First-principles data

BeHg3STe3 in Pmm2; DFT (PBEsol); reflectance R at λ = 589 nm 38.75 %; real part of the complex refractive index at 589 nm 3.542; absorption index k at 589 nm 1.582; real part of the complex refractive index at 193 nm 1.337; absorption index k at 193 nm 2.194
TiAl3N4 in Pm-3m, in the Al3InN4 lattice; TASK; reflectance R at λ = 589 nm 3.598 %; real part of the complex refractive index at 589 nm 1.456; absorption index k at 589 nm 0.098; real part of the complex refractive index at 193 nm 2.486; absorption index k at 193 nm 1.043